Calculated properties

SevenNet-l3i5 (machine-learned potential) predicts that AuCuIn (Cmcm, No. 63) has a minimum optical phonon frequency ω_min at the Γ point (imaginary modes negative) of 32.87 cm-1.
PBEsol gives Sn2SiGe3 (P3m1, No. 156) a minimum optical phonon frequency ω_min at the Γ point (imaginary modes negative) of 40.14 cm-1.